Simulation summary

According to MACE-MPA-0 (machine-learned potential), ZrNiCuAl in P-6m2 has a shear modulus (Hill average) of 67.36 GPa, a Young's modulus (Hill average) of 173.9 GPa, an elastic constant C11 of 234.1 GPa, an elastic constant C12 of 98.23 GPa, an elastic constant C13 of 85.55 GPa and an elastic constant C33 of 238.9 GPa.
According to DFT (PBEsol), a neutral Cu-on-Pd antisite in PdCuSn2 in P-3m1 (36-atom simulation cell) has a density of states within about 0.4 eV of the Fermi level of 0.341 states/eV per atom.
According to BEEF-vdW, Au6Cu7 in R-3m has a density of states within about 0.4 eV of the Fermi level of 0.305 states/eV per atom.
At the HSE06 hybrid DFT level, the (110) surface of Fr2TlAlF6 in Fm-3m (12.9 Å film) shows a mean distance to the nearest neighbour of 2.140 Å, a distance between the film's outermost nuclei of 11.67 Å and a shortest distance between two atoms of 1.772 Å.
At the HISS level, a (100) slab of Au5Ag2 in C2/c (12.8 Å thick layer) shows a density of states within about 0.2 eV of the Fermi level of 0.210 states/eV per atom.
According to r2SCAN meta-GGA, MoPtPd in Imm2 has a density of states within about 0.2 eV of the Fermi level of 0.637 states/eV per atom and a mean Fermi velocity of 4.837 10⁵ m/s.
At the r2SCAN meta-GGA level, the (100) surface of VIr5 in Cmmm (3.8 Å film) shows a work function of 5.29 eV.
At the PBEsol+U level, LiCu3Cl4 in I-42m shows a mean electron mass of 0.35 m_e.
At the HSE06 hybrid DFT level, a neutral Ti vacancy in Ti6Ir7Al16 in Fm-3m (29-atom cell, from the pure elements) (remark: doubtful: it includes the strain energy of another functional's geometry) shows a defect formation energy of 2.83 eV.
At the WC level, ordered MgSe0.5S0.5 in P-4m2 shows a calculated band gap of 2.69 eV.
According to DFT (PBEsol), a neutral Al-on-Y antisite in YNi4GaAl2 in R-3m (32-atom simulation cell) (remark: doubtful: the average over energy may be far from the value at the Fermi level itself, and can even change the other way) has a density of states within about 0.4 eV of the Fermi level of 0.497 states/eV per atom.
At the DFT (PBEsol) level, a (11-20) slab of NiAgF2 in R-3m (4.4 Å thick layer) shows a net moment of 0.44 μB/atom.
According to r2SCAN meta-GGA, Ti2Al in P63/mmc has a density of states within about 0.4 eV of the Fermi level of 0.986 states/eV per atom.
At the DFT (PBEsol) level, a neutral Mn monovacancy in FrMnF3 in Pm-3m (30-atom simulation cell) shows a net spin moment of the cell of 3 μB and a largest spin moment on one atom of 4.214 μB.
According to r2SCAN meta-GGA, a (11-20) slab of HfTaB4 in P6/mmm (6.2 Å thick layer) has a mean distance to the nearest neighbour of 1.995 Å, a distance between the film's outermost nuclei of 4.829 Å and a shortest distance between two atoms of 1.766 Å.
According to DFT (PBEsol), a Si substitutional on Ga (site 5 of 5) in Ga5AlN3As3 in P3m1 (substitution level 1/15) has a density of states within about 0.4 eV of the Fermi level of 0.133 states/eV per atom.